DFT results

| compound | space group | case | measured | functional | remark | electron work function [eV] |
|---|---|---|---|---|---|---|
| AgMo6(1 0 0) | Fmmm | thickness t = 7.8 Å | - | optPBE-vdW | - | 4.25 |
| AlBaCu2 | - | (10-10) slab, thickness: approx. 7 Å, indexing: ordered cell, substitution: Ag for outermost Cu | - | r2SCAN meta-GGA | - | 3.02 |
| CuPd2Ta(1 1 0) | P4/mmm | thickness t = 4.0 Å | - | DFT-LDA | - | 4.86 |
| MgPt5Ag2 | I4/mmm | (100) surface, 7.9 Å film | - | vdW-DF3-opt1 | - | 5.18 |
| Au4Mg3Y2 | - | (10-10) slab, thickness: approx. 8 Å, indexing: ordered cell, substitution: Cu for outermost Au | - | HSE12 | - | 3.31 |
| RuZr5(1 0 0) | C2/m | thickness t = 15.4 Å | - | r2SCAN+SOC | - | 3.41 |
| Ag3Al | C2/m | (100) surface, 10.0 Å film | - | HSE06 hybrid DFT | - | 4.15 |
| Ag4Cu | - | (001) film, about 11 Å thick ({103} on the underlying tetragonal axes), with Pd for the outermost Ag | - | DFT-LDA | - | 5.16 |
| Ag3Cu | - | (110) slab, ~8 Å slab cut parallel to the {100} planes of the cubic parent structure | - | r2SCAN meta-GGA | - | 4.21 |
| AuSn | Pnma | (100) surface, 13.0 Å film | - | GGA-PBEsol | - | 4.44 |
| Al12Ni(0 0 1) | Im-3 | thickness t = 7.5 Å | - | HSE06 hybrid DFT | - | 4.03 |
| Al3V2(0 0 1) | P4132 | thickness t = 6.6 Å | - | r2SCAN meta-GGA | - | 4.25 |
| BPt | - | (11-20) slab, approximately 9 Å thick | - | r2SCAN meta-GGA | - | 5.10 |
| alpha-SiZr(1 1 0) | Pnma | thickness t = 5.0 Å | - | r2SCAN+SOC | - | 4.15 |
| C2CrNb2W(1 1 0) | P4mm | thickness t = 8.9 Å | - | GGA-PBEsol | - | 4.51 |
| B6Ba(1 1 0) | Pm-3m | thickness t = 6.0 Å | B6Ba (Pm-3m): work function 3.45 eV (Richardson constant 16 A/cm2K2) | vdW-DF3-opt1 | doubtful | 4.63 |
| Ga3Ti2(1 1 0) | P4/m | thickness t = 17.6 Å | - | BEEF-vdW | - | 3.92 |
| Sc8Ta(0 0 1) | I4/mmm | thickness t = 9.0 Å | - | r2SCAN meta-GGA | - | 3.15 |
| BaCuGe3 | - | (100) slab, ~9 Å thick, indexed on the ordered crystal's axes | - | GGA-PBEsol | - | 3.62 |
| Hf3ZrBi2As2 | P3m1 | (11-20) surface, 7.8 Å film | - | WC | - | 3.99 |
| ClSV | C2/m | isolated sheet, 1-layer slab | - | DFT-LDA | doubtful | 5.40 |
| D022 Ni3Ta(1 0 0) | - | thickness t = 7.2 Å | - | HSE06 hybrid DFT | - | 4.50 |
| CoFePt(11-20) | P-6m2 | thickness t = 10.2 Å | - | SCAN+rVV10 | - | 4.94 |
| CoIr | - | (010) slab, ~8 Å slab cut parallel to {0001} of the hexagonal parent structure, with Pt occupying the outermost Co sites | - | GGA-PBEsol | - | 5.58 |